DFT results

Within HSE06 hybrid DFT, the (100) face of monoclinic F3 In2 in C2/m, No. 12 (top layer In, then F, from the bulk band edges) is found to have an ionization potential of 4.96 eV.

Within r2SCAN meta-GGA, the (11-20) face of hexagonal Al4 C4 Si1 in P63mc, No. 186 (top layer Al4 C4 Si1, then Al4 C4 Si1, from the bulk band edges) is found to have an ionization potential of 4.68 eV.

Se on W's site in W3Se4S2 in P-6m2 (site 2h at 1/3 2/3 0.32, in the growth that favours it most) was studied in r2SCAN+rVV10 with HSE06 band edges (remark: further charges may be stable; The perfect crystal gains by a distortion that a defect or a carrier set off in another calculation, so it is probably unstable at 0 K, and these numbers are for the undistorted form), where its formation energy with Fermi level in mid gap equals 3.42 eV.

Within r2SCAN meta-GGA, the (110) surface of In2IrO6 in P42/mnm (ending in O over 2 O, from the bulk band edges) is found to have an ionization potential of 6.65 eV.